Simulation summary

| Crystal | Symmetry | System | Method | Remark | Result |
|---|---|---|---|---|---|
| C2 N3 V2 W3 | P3m1, no. 156 | antimony-for-tungsten substitution (site 3 of 3), substitution level 1/12 | HSE | - | density of states within about 0.4 eV of the Fermi level 0.176 states/eV per atom |
| chalcopyrite zinc tin diphosphide | - | lutetium-for-tin substitution, substitution level 1/10 | MS0 | doubtful: it includes the strain energy of another functional's geometry | substitution energy -0.67 eV |
| Cu1 O1 Sc3 | Cmcm, no. 63 | (110) facet, 9.4 Å slab | r²SCAN | - | mean distance to the nearest neighbour 2.267 Å; distance between the film's outermost nuclei 8.250 Å; shortest distance between two atoms 2.089 Å |
| ordered Ge0.75Si0.25 | I-42d, no. 122 | neutral interstitial silicon, germanium-rich, 64 atoms/cell | r²SCAN | doubtful | defect formation energy 4.46 eV |
| ruthenium monosulfide | P4/nmm, no. 129 | nanosheet, 4-layer slab | optB88-vdW | - | density of states within about 0.2 eV of the Fermi level 0.307 states/eV per atom |
| Mn1 P1 Rh1 | Pnma, no. 62 | (001) facet, 14.0 Å slab | r²SCAN | - | net moment 1.20 μB/atom |
| Al1 Ta1 Ti1 | - | film with its surfaces parallel to the (10-10) planes, slab thickness of about 8 Å | r²SCAN | - | theoretical band gap 0.00 eV |
| Al12 Co1 Mn1 | Amm2, no. 38 | neutral vacant aluminum site (next to 9 Al and 2 Mn), 28-atom supercell, elemental reference states | r2SCAN-L | doubtful: it includes the strain energy of another functional's geometry | defect formation energy 1.40 eV |
| Hf1 Mg1 Pd2 | Fm-3m, no. 225 | zirconium-for-hafnium substitution, substitution level 1/8 | GGA-PBEsol | - | density of states within about 0.4 eV of the Fermi level 0.604 states/eV per atom |
| Au1 Ba2 N1 | R3m, no. 160 | (11-20) facet, 4.0 Å slab | HSE | - | theoretical band gap 1.75 eV |
| digallium pentatelluride | Cmc2_1, no. 36 | - | r2SCAN+D3(BJ) | - | volume 32.4 Å³/atom |
| Fe2 Mn1 Ni2 Pd1 | - | film with its surfaces parallel to the (110) planes, film thickness ~7 Å, plane indexed on the ordered lattice, Co replacing the outermost Mn atoms | HSEsol | - | work function 4.38 eV |